Calculations on the magnesium-zinc pair (Mg_Ga–Zn_Ga) in wurtzite GaN (charge -1, spin 1/2, about C1 symmetry, nucleus: Ga with 4 N at 1.92 to 1.95 Å, 1.92 Å from the atom with the most spin, mean of 2 alike) with r2SCAN on HSE06 geometries (remark: the sign means little, as η is near 1) yield a ⁶⁹Ga nuclear quadrupole coupling eQV_zz/h of 3.97 MHz.

With r2SCAN on HSE06 geometries, we obtain for the calcium-indium pair (Ca_Ga–In_Ga) in monoclinic Ga2O3 (charge +1, spin 1, on the Ga site with 6 O at a mean 2.00 Å and the Ga site with 6 O at a mean 2.00 Å, about C1 symmetry, nucleus: Ga with 6 O at 1.92 to 2.08 Å, 2.08 Å from the atom with the most spin) a ⁶⁹Ga nuclear quadrupole coupling eQV_zz/h of 15.8 MHz and a Voronoi atomic spin population ρ of -0.006 electrons.